Calculated properties

r2SCAN+rVV10 shifted to the HSE06 gap predicts that rubidium sodium lutetium iodide (Rb₂NaLuI₆) in No. 225 has a photon energy hν at the 10 per micron onset of direct absorption of 4.80 eV, a direct absorption coefficient at 589 nm of 0.00 per μm and an ideal PCE at 0.5 μm absorber thickness (direct transitions only) of 0.0 %.
r2SCAN shifted to the HSE06 gap predicts that strontium calcium oxide (SrCa₃O₄) in No. 221 has a photon energy hν at the 10 per micron onset of direct absorption of 5.73 eV, a direct absorption coefficient at 589 nm of 0.00 per μm and an ideal PCE at 0.5 μm absorber thickness (direct transitions only) of 0.0 %.
r2SCAN shifted to the HSE06 gap predicts that MgAl₂S₄ (magnesium thioaluminate) in No. 227 has a photon energy hν at the 10 per micron onset of direct absorption of 5.24 eV, a direct absorption coefficient at 589 nm of 0.00 per μm and an ideal PCE at 0.5 μm absorber thickness (direct transitions only) of 0.0 %.
r2SCAN+U shifted to the HSE06 gap predicts that barium manganese hafnium oxide (Ba₂MnHfO₆) in No. 225 has a photon energy hν at the 10 per micron onset of direct absorption of 3.76 eV, a direct absorption coefficient at 589 nm of 0.00 per μm and an ideal PCE at 0.5 μm absorber thickness (direct transitions only) of 0.6 %.
r2SCAN+U shifted to the HSE06 gap predicts that Be3Mn4Ge3O12Se in P-43n has a photon energy hν at the 10 per micron onset of direct absorption of 5.54 eV, a direct absorption coefficient at 589 nm of 0.00 per μm and an ideal PCE at 0.5 μm absorber thickness (direct transitions only) of 0.0 %.
r2SCAN shifted to the HSE06 gap predicts that rubidium sodium neptunium oxide (Rb₄NaNp₃O₁₂) in No. 229 has a photon energy hν at the 10 per micron onset of direct absorption of 4.38 eV, a direct absorption coefficient at 589 nm of 0.00 per μm and an ideal PCE at 0.5 μm absorber thickness (direct transitions only) of 0.2 %.
r2SCAN+U shifted to the HSE06 gap predicts that FeF3 in Pm-3m has a photon energy hν at the 10 per micron onset of direct absorption of 5.65 eV, a direct absorption coefficient at 589 nm of 0.00 per μm and an ideal PCE at 0.5 μm absorber thickness (direct transitions only) of 0.0 %.
r2SCAN+rVV10 shifted to the HSE06 gap gives francium tin chloride (Fr₂SnCl₆) in No. 225 a photon energy hν at the 10 per micron onset of direct absorption of 5.09 eV, a direct absorption coefficient at 589 nm of 0.00 per μm and an ideal PCE at 0.5 μm absorber thickness (direct transitions only) of 0.0 %.
r2SCAN shifted to the HSE06 gap predicts that Ba2CeSnO6 in Fm-3m has a photon energy hν at the 10 per micron onset of direct absorption of 4.62 eV, a direct absorption coefficient at 589 nm of 0.00 per μm and an ideal PCE at 0.5 μm absorber thickness (direct transitions only) of 0.0 %.
r2SCAN+rVV10 shifted to the HSE06 gap predicts that SnNTe in No. 14 has a photon energy hν at the 10 per micron onset of direct absorption of 1.05 eV, a direct absorption coefficient at 589 nm of 94 per μm and an ideal PCE at 0.5 μm absorber thickness (direct transitions only) of 30.2 %.
r2SCAN+U shifted to the HSE06 gap predicts that lutetium chromium fluoride (LuCrF₆) in No. 225 has a photon energy hν at the 10 per micron onset of direct absorption of 7.02 eV, a direct absorption coefficient at 589 nm of 0.00 per μm and an ideal PCE at 0.5 μm absorber thickness (direct transitions only) of 0.0 %.
r2SCAN+rVV10 shifted to the HSE06 gap gives Fr₂RbAsI₆ in No. 225 a photon energy hν at the 10 per micron onset of direct absorption of 3.23 eV, a direct absorption coefficient at 589 nm of 0.00 per μm and an ideal PCE at 0.5 μm absorber thickness (direct transitions only) of 3.7 %.
r2SCAN shifted to the HSE06 gap predicts that Rb2PtUO6 in Fm-3m has a photon energy hν at the 10 per micron onset of direct absorption of 3.38 eV, a direct absorption coefficient at 589 nm of 0.00 per μm and an ideal PCE at 0.5 μm absorber thickness (direct transitions only) of 3.8 %.
r2SCAN+U+rVV10 shifted to the HSE06 gap predicts that cesium copper iron chloride (CsCuFe₂Cl₈) in No. 12 has a photon energy hν at the 10 per micron onset of direct absorption of 1.77 eV and an ideal PCE at 0.5 μm absorber thickness (direct transitions only) of 26.8 %.
r2SCAN shifted to the HSE06 gap predicts that SiO₂ (silica) in No. 227 has a photon energy hν at the 10 per micron onset of direct absorption of 9.55 eV, a direct absorption coefficient at 589 nm of 0.00 per μm and an ideal PCE at 0.5 μm absorber thickness (direct transitions only) of 0.0 %.
r2SCAN shifted to the HSE06 gap with spin–orbit coupling gives Cd4Al6PoO12 in I-43m a photon energy hν at the 10 per micron onset of direct absorption of 3.83 eV, a direct absorption coefficient at 589 nm of 0.00 per μm and an ideal PCE at 0.5 μm absorber thickness (direct transitions only) of 5.0 %.